First-principles data

Within r²SCAN+rVV10, PtSb2S4 in P21/m is found to have a formation energy of -0.3 eV/atom.
Within r²SCAN+U, Ca₃O₇V₂ in Cmc2₁ is found to have a formation energy of -3.0 eV/atom.
Within r²SCAN+rVV10, Ag2Nb2S5 in Pnma is found to have a formation energy of -0.9 eV/atom.
Cu2InGaS4 in I-4 was studied in r2SCAN, where its formation energy equals -0.7 eV/atom.
AsSbSe₄ in P3̄m1 was studied in r²SCAN+rVV10, where its formation energy equals -0.1 eV/atom.
Ba₃Ir₂O₉ in R3̄m was studied in r2SCAN, where its formation energy equals -1.9 eV/atom.
Within r²SCAN+U, Ag₃NbNiO₅ in P1 is found to have a formation energy of -1.4 eV/atom.
Within r²SCAN+rVV10, AgSbSe in Pbca is found to have a formation energy of -0.1 eV/atom.